Simulation summary

- θ-Al₂O₃, H interstitial defect complexed with Mg replacing Al (Hᵢ–Mg_{Al}), global-minimum configuration found for each charge state: DD-r²SCAN (remark: the supercell may bias an open shell's anisotropy; not checked against measurements) slope of the formation energy with tensile biaxial strain in the (001) plane (charge +1, Fermi level at the valence band top) -199 meV/%, slope of the formation energy with tensile strain under uniaxial stress along [100] (charge +1, Fermi level at the valence band top) -74 meV/%
- InGaZnO₄ (P2/m), vacancy on the In sublattice complexed with W replacing In (V_{In}–W_{In}), cation-ordered structure, lowest-energy configuration for each charge state: r²SCAN (remark: the supercell may bias an open shell's anisotropy; not checked against measurements) slope of the formation energy with tensile biaxial strain in the (001) plane (charge -1, Fermi level at the valence band top) 91 meV/%, slope of the formation energy with tensile strain under uniaxial stress along [100] (charge -1, Fermi level at the valence band top) 22 meV/%